First-principles data

LaPdGaN (P4/nmm)
functional: BEEF-vdW
density of states within about 0.2 eV of the Fermi level: 0.346 states/eV per atom

Ag3TaS3Te (R3m)
functional: DFT-PBEsol
volume: 27.3 Å³/atom